## MgPbS2 (magnesium lead sulfide) (Pmc21)
HSE results
theoretical Eg: 2.7 eV